- La4RhAu2In (R-3m), at 4.5 GPa: r2SCAN density of electronic states g(E) within roughly 0.2 eV on either side of the Fermi level 0.601 states/eV per atom
- Ag4Au5Zn (P2/m), -0.5% uniaxial strain along [100]: MGGAC density of electronic states g(E) within roughly 0.2 eV on either side of the Fermi level 0.265 states/eV per atom
- FeSn8 (P-62m): r²SCAN+rVV10 density of electronic states g(E) within roughly 0.2 eV on either side of the Fermi level 0.616 states/eV per atom
- TaNiGa (P-62m), -2% biaxial strain in the (0001) plane: PBEsol density of electronic states g(E) within roughly 0.2 eV on either side of the Fermi level 0.410 states/eV per atom, energy relative to the unstrained structure 8.368 meV atom⁻¹, average in-plane stress (σ_xx + σ_yy)/2 (tensile > 0) -4.881 GPa
- PdAu5 (C2/m), on the lattice of NiAu5: PBEsol density of electronic states g(E) within roughly 0.2 eV on either side of the Fermi level 0.289 states/eV per atom
- Hf2WSi2Ge (Cmmm): HSE06 density of electronic states g(E) within roughly 0.2 eV on either side of the Fermi level 0.470 states/eV per atom
- WNb (Cmme): SCAN density of electronic states g(E) within roughly 0.2 eV on either side of the Fermi level 0.608 states/eV per atom, Fermi-surface average of v_F 6.345 10⁵ m/s
- Mn2CuPb (F-43m): r2SCAN density of electronic states g(E) within roughly 0.2 eV on either side of the Fermi level 0.407 states/eV per atom, Fermi-surface average of v_F 4.868 10⁵ m/s, spin polarization P close to the Fermi level 21.41 %, maximum local spin moment 3.914 μB
- VSCl (C2/m): r²SCAN+rVV10 density of electronic states g(E) within roughly 0.2 eV on either side of the Fermi level 0.552 states/eV per atom
- InPbSb (P63mc), -3% biaxial strain in the (0001) plane: TM density of electronic states g(E) within roughly 0.2 eV on either side of the Fermi level 0.436 states/eV per atom, energy relative to the unstrained structure 10.53 meV atom⁻¹, average in-plane stress (σ_xx + σ_yy)/2 (tensile > 0) -1.787 GPa
- BaEuIrZn6 (P3m1), on the lattice of BaCaIrZn6: HISS density of electronic states g(E) within roughly 0.2 eV on either side of the Fermi level 0.394 states/eV per atom, spin polarization P close to the Fermi level 4.57 %, maximum local spin moment 7.001 μB
- PdAu3Sn6 (P3m1): PBEsol (remark: doubtful: the average over energy may be far from the value at the Fermi level itself, and can even change the other way) density of electronic states g(E) within roughly 0.2 eV on either side of the Fermi level 0.414 states/eV per atom